We ran r2SCAN+D3(BJ) on Hf₂TaS₄Se₂ (C2/m, #12) and found that its mean atomic volume is 22.3 Å3/atom.
We ran DFT-PBEsol on the Ni_{Cu} defect (12-fold site) in Hf₃Cu₄Si₂ (P6̄2m, #189) (on 1 of 12 sublattice sites) and found that its electronic density of states near the Fermi level (within about 0.4 eV) is 0.354 states/eV per atom.
We ran DFT-HSE06 on the (112̄0) face of CoAuIn (P3m1, #156) (film 4.4 angstroms in thickness) and found that its computed electronic band gap is 0.00 eV.
When Hf₈PtAu₁₅Al₈ (F4̄3m, #216) is calculated with DFT-r2SCAN (remark: doubtful), the electronic density of states near the Fermi level (within about 0.4 eV) is 0.249 states/eV per atom.
When a (010) film of LuYO₄ (film thickness ~7 Å, plane indexed on the ordered lattice, Sc replacing the outermost Lu atoms) is calculated with DFT-PBEsol, the average nearest-neighbor distance is 1.882 angstrom, the height difference Δz between the highest and lowest atoms is 5.449 angstrom and the minimum distance d_min from a substitution site to any atom in the rest of the slab is 2.014 angstrom.
When the neutral Bᵢ defect in MnIr₃ (I4/mmm, #139) (Ir-rich limit, 32-atom supercell) is calculated with DFT-PBEsol, the formation energy is 0.77 eV.
We ran MGGAC on the Hg_{In} defect in indium digermanate (In₂Ge₂O₇) (Fd3̄m, #227) (on 1 of 8 sublattice sites) and found that its net spin magnetisation per cell is 1.015 Bohr magnetons and its maximum site-projected spin moment is 0.113 Bohr magnetons.
We ran HSE12s on TaAu5 (P-62m) and found that its electronic density of states near the Fermi level (within about 0.2 eV) is 0.295 states/eV per atom.
We ran DFT-HSE06 on the (100) surface of Sr2TiPtO6 (I4/m) (5.5 Å film) and found that its surface energy per unit area is 1.18 J/m2.
When W2Ru3Pt (P1) is calculated with MACE-MPA-0 (machine-learned potential), the mean atomic volume is 15.0 Å3/atom.
When Hf substituting for Sr in BaSrRhGe (R3m) (1 in 7) is calculated with SG4, the electronic density of states near the Fermi level (within about 0.4 eV) is 0.886 states/eV per atom.
When the neutral Va_{Pd} defect (site 2 of 3) in Ba₂ScPd₄Sb₃ (P4̄m2, #115) (supercell size: 30 atoms) is calculated with DFT-r2SCAN, the electronic density of states near the Fermi level (within about 0.4 eV) is 0.537 states/eV per atom.
When the Au_{Si} defect in low quartz (silicon(IV) oxide) (8.33% Au-doped) is calculated with DFT-r2SCAN, the computed largest gap near EF is 2.561 eV and the computed gap between the highest occupied and lowest unoccupied levels is 0.089 eV. When undoped SiO2 (α-quartz, P3121) is measured, the band gap is 8.9 eV.
When the Au_{Ag} defect in MgAg₂In (Fm3̄m, #225) (on 1 of 16 sublattice sites) is calculated with DFT-r2SCAN (remark: doubtful), the electronic density of states near the Fermi level (within about 0.4 eV) is 0.226 states/eV per atom.
We ran DFT-PBEsol on the neutral Cᵢ defect in Mo₄Co₃ (Cmmm, #65) (supercell size: 28 atoms) and found that its electronic density of states near the Fermi level (within about 0.4 eV) is 0.962 states/eV per atom.
We ran DFT-r2SCAN on the As_{S} defect (next to 3 Cd and 1 Mg) in Mg₂Cd₃HgS₆ (Cm, #8) (on 1 of 18 sublattice sites) and found that its a is 15.28 angstrom, its cell parameter along the b axis is 4.134 angstrom, its lattice parameter c is 9.777 angstrom, its average distance from the dopant site to its 4 nearest neighbors is 2.598 angstrom and its lattice volume change on a per-atom basis is 0.704 %.
We ran MACE-MPA-0 (machine-learned potential) on the (001) face of PdAuBi₄ (P2₁/c, #14) (film 10.2 angstroms in thickness) and found that its surface energy per unit area is 0.25 J/m2.
We ran rev-vdW-DF2 on Hf₃Rh₂Co (P4/mmm, #123) (remark: doubtful: it includes the strain energy of another functional's geometry) and found that its ΔEf is -0.71 eV per atom.
When the (010) face of Sc₄NS (C2/m, #12) (film 8.4 angstroms in thickness) is calculated with DFT-HSE06, the WF is 3.13 eV.
We ran DFT-PBEsol on the Si_{Ga} defect (site 1 of 2) in MnGa₂S₂Se₂ (C2, #5) (on 1 of 10 sublattice sites) and found that its computed largest gap near EF is 0.627 eV and its computed gap between the highest occupied and lowest unoccupied levels is 0.000 eV.
We ran DFT-PBEsol on NaTeAsO5 (P-1) (remark: doubtful) and found that its electron effective mass is 0.69 m_0.
When the (311) face of wolfram (W) (Pm3̄n, #223) (film 5.1 angstroms in thickness) is calculated with DFT-HSE06 (remark: doubtful: it includes the strain energy of another functional's geometry), the surface energy per unit area is 3.97 J/m2. Experimentally, W (Im-3m) has a mean surface energy of 2.9 J/m² (crystal-vapour).
We ran DFT-r2SCAN on the (112̄0) face of Co₂AgAl (P6̄m2, #187) (film 4.0 angstroms in thickness) and found that its WF is 4.36 eV.
When a sheet of AlGeTe₃ (P3̄1m, #162) (2-layer stack) is calculated with vdW-DF-cx, the EA is 4.15 eV.